Simulation summary

BaSrSi (F-43m); PET-MAD-S 1.6+D3(BJ) (machine-learned potential); lowest optical-branch frequency at the BZ center (negative for an imaginary mode) 102.6 cm⁻¹